At the r²SCAN+rVV10 level, w-GaN:Lu with Lu at 33.3% of cation sites ((0001)-oriented film at -2% biaxial strain, single Ga₃₂Lu₁₆N₄₈ special quasirandom structure) shows a mean Z* of Ga normal to the c axis of 2.69 e, a mean Z*_∥(Ga), parallel to c of 2.80 e, a mean Z* of Lu normal to the c axis of 2.87 e, a mean Z*_∥(Lu), parallel to c of 3.07 e, a mean Z* of N normal to the c axis of -2.75 e and a mean Z*_∥(N), parallel to c of -2.89 e. According to HSE06-D3(BJ)//r²SCAN+rVV10, the etch reaction 1/2 In2O3(s) + 3 HCl(g) + PEt3(g) → InCl3(PEt3)(g) + 1.5 H2O(g) of bulk In2O3 (space group Ia-3) (remark: only r2SCAN+rVV10 has a lab check's verdict; the last uptake includes an O atom's return to its site) has an overall reaction energy, normalized per atom removed of -2.07 eV.